Calculated properties

When C7GeSn8 (P3m1) (ε_biax = -0.8% in the (0001) plane) is calculated with rev-vdW-DF2, the lattice strain Δd/d_0 of the (0001) planes is 0.669 %. When C5Si3Ti2 (P3m1) (uniaxially strained by +1% along [0001]) is calculated with LDA, the atomic volume is 11.1 Å3/atom. When PbS2Sn (R-3m) is calculated with PBEsol, the density is 6.574 g/cm³ and the mean nearest-neighbour (NN) spacing is 2.892 Å. When PbS2Sn (teallite, Pnma) is measured, the density is 6.501 g/cm³. When AuInO (Cmme) (ε_biax = -1% in the (100) plane) is calculated with PBEsol, the distance from Au to its farthest first-shell neighbor is 2.012 Å and the lattice strain Δd/d_0 of the (100) planes is 1.254 %. When As3Mn3V (C2/m) is calculated with PBE, the magnetic moment is 1.09 μB per atom. We ran PET-OMAD-S (machine-learned potential) on ordered Ti0.4Zr0.6N (R-3m) and found that its atomic volume is 10.8 Å3/atom. When ordered Hf0.75Zr0.25O2 (P-4m2) (biaxially strained by +1.6% in the (110) plane, cell otherwise fixed) is calculated with LDA, the strain energy is 8.066 meV/atom and the average in-plane normal stress (+ tensile, − compressive) is 7.760 GPa. When Ge3Si (Pmn21) (+1.5% uniaxial strain along [001]) is calculated with Tersoff (force field), the atomic volume is 22.1 Å3/atom. We ran PBE on AgCuBr2 (P3m1) (+1.5% biaxial strain in the (0001) plane) and found that its CBM effective mass is 0.15 m_e. When Cl4CuSb (P2/m) is calculated with MACE-MPA-0+D3(BJ) (machine-learned potential), the formation energy per atom is -0.81 eV per atom. We ran LDA on S5SeSn3 (P3m1) (ε_biax = -2.25% in the (0001) plane) and found that its atomic volume is 21.5 Å3/atom. We ran PET-OMat-S (machine-learned potential) on AlVTe4 (I-4) and found that its formation energy per atom is -0.17 eV per atom.